With WC, we obtain for a (110) surface slab of Y-Zr-Zn compound YZrZn2 (slab thickness of about 7 Å, indexed in the ordered cell, Y atoms nearest the surface replaced with La) a work function of 2.34 eV.

With r2SCAN+SOC, we obtain for a neutral Sn vacancy defect in Nb-Pt-Sn compound NbPt6Sn (space group P4/mmm, No. 123) (periodic cell with 32 atoms) a density of states within about 0.4 eV of the Fermi energy of 0.433 states/eV per atom.

With r2SCAN meta-GGA, we obtain for a neutral Zr vacancy defect (next to 8 In, 1 Mg and 3 Zr) in Mg-Zr-In compound MgZr5In6 (space group P-1, No. 2) (24-atom cell, chemical potentials of the pure elements) a defect formation enthalpy ΔHf of 1.20 eV.

With PBEsol+DMFT, we obtain for a neutral Fe vacancy defect in barium niobium iron oxide (Ba3NbFe2O9) (space group P-3m1, No. 164) (periodic cell with 30 atoms) a largest lasting magnetic moment of any d shell in the paramagnetic regime of 3.476 μB and an instantaneous d-shell moment (maximum over sites) of 3.675 μB.

With vdW-DF2, we obtain for a nanosheet of platinum nickel oxide (Pt3NiO8) (space group R-3m, No. 166) (number of layers: 2) a valence band maximum below the vacuum level of 7.62 eV.

Calculations on ordered Cs2Te1.5Se1.5 (space group P1, No. 1) with WC yield a computed band gap of 0.70 eV.

With r2SCAN meta-GGA, we obtain for potassium magnesium tin telluride (K2MgSnTe4) (space group I-42m, No. 121) a me* of 0.40 m_e.

With r2SCAN+D3(BJ)-ATM, we obtain for the Rh-Pt compound Rh4Pt5 (space group I4/mmm, No. 139) a density of states within about 0.2 eV of the Fermi energy of 1.740 states/eV per atom.

With HSE06 hybrid DFT, we obtain for KRb2Ag3O6 (space group P2/m) (remark: doubtful: it includes the strain energy of another functional's geometry) a ΔE_mix vs. Pmmm RbAgO2 and Pmmm KAgO2 of 1.551 meV atom⁻¹.

Calculations on tetragonal Ru2Ge3 with r2SCAN meta-GGA yield a computed maximum bandgap in the neighbourhood of the Fermi energy of 0.457 eV and a computed energy separation between the highest filled and lowest empty states of 0.457 eV. Measurements on it find a band gap of 0.34 eV (tetragonal (high-temperature), high-temperature phase, from resistivity, resistivity vs temperature).

With r2SCAN meta-GGA, we obtain for a (110) surface slab of copper antimonide (Cu8Sb) (≈11 Å thick, Cu → Au substitution at the outermost Cu sites) a computed band gap of 0.00 eV.

Calculations on the (010) surface plane of Ag-In compound AgIn5 (space group Cmmm, No. 65) (slab thickness = 19.6 Å) with r2SCAN+D3(BJ) yield a work function of 4.17 eV.